Calculated properties

compound; space group; case; functional; result
In2Ga3BAs6; Pmm2; neutral As vacancy (site 2 of 6), 24-atom cell, from the pure elements; MACE-MPA-0 (machine-learned potential); formation energy E_f 1.7 eV
Rb2PdHg2Cl8; C2/m, no. 12; S atom occupying a Cl lattice site (1-fold site), substitution level 1/16; PBEsol; substitution energy 1.8 eV
YNiP2; I-4m2; (100) surface, 9.4 Å film; PBEsol; electronic DOS in a window of about ±0.2 eV centered on the Fermi energy 0.464 states/eV per atom
BaCuCrTe3; P21/m, no. 11; (0 1 0)-oriented surface, film 4.2 angstroms in thickness; r2SCAN; "⟨d_NN⟩ 2.714 Å; z_max − z_min of the slab's atomic positions 3.447 Å; separation of the closest pair of atoms 2.428 Å"